DFT results

## low-density amorphous InGaZnO4 (5.24 g/cm³), O atom (bonded to 2 Ga and 1 Zn; 3.53 Å from the defect) at interstitial H (charge -1; as a hydroxyl; nearest metals Ga at 2.3 Å, Zn at 2.6 Å, Ga at 2.7 Å, Ga at 3.0 Å and In at 3.6 Å)
HSE06 on r2SCAN geometries results
remark: such values missed their lab check; a learned potential made the glass; metals trap two of the electrons, and in HSE06 such forms are almost never as stable as charge +1
¹⁷O NMR quadrupolar coupling parameter C_Q: 5.44 MHz